r²SCAN with HSE06 band edges gives substitutional N on the As site in RuVAs (F-43m, No. 216) (growth conditions giving the lowest defect formation energy) (remark: further charges may be stable) a midgap formation energy of 5.50 eV.

r²SCAN with HSE06 band edges predicts that La on Sr's site in cubic SrTiO3 (Pm-3m) (in the growth that favours it most) (remark: further charges may be stable; The perfect crystal gains by a distortion that a defect or a carrier set off in another calculation, so it is probably unstable at 0 K, and these numbers are for the undistorted form) has a midgap formation energy of -1.47 eV.

r²SCAN with HSE06 band edges gives Li on Zn's site in wurtzite ZnS (P63mc) (in the growth that favours it most) (remark: further charges may be stable) a midgap formation energy of -0.21 eV.

r²SCAN with HSE06 band edges predicts that Li on Zn's site in Sr9Cu2Zn4O14 (C2/m) (site 4i at 0.39 0 0.8, in the growth that favours it most) (remark: further charges may be stable) has a midgap formation energy of 0.23 eV.

r²SCAN with HSE06 band edges predicts that a Ga-on-Ge antisite defect in Ga2ZnGeN4 (I-42m, No. 121) (at the chemical potentials of the host's decomposition phases) (remark: further charges may be stable) has a midgap formation energy of 1.26 eV.

r²SCAN+rVV10 with HSE06 band edges predicts that substitutional K on the Ba site in Al3Ba3As5 (R-3c, No. 167) (Wyckoff position 12c at (0, 0, 0.1), growth conditions giving the defect its lowest formation energy) has a midgap formation energy of -0.50 eV.

r²SCAN with HSE06 band edges predicts that substitutional Ge on the P site in CdAsP (I2_12_12_1, No. 24) (growth conditions giving the lowest defect formation energy) has a midgap formation energy of 1.04 eV.

r²SCAN with HSE06 band edges gives substitutional F on the S site in BiAgSCl2 (Cmcm, No. 63) (growth conditions giving the lowest defect formation energy) a midgap formation energy of 0.73 eV.